DFT results

Sr2Cu2O5(100) slab in #55, terminated by a half-occupied layer of O over SrO
functional: r2SCAN
work function Φ: 6.01 eV

NiAuBi2 in P-3m1, (0001) surface, ending in Bi over Ni
functional: r2SCAN
work function Φ: 4.22 eV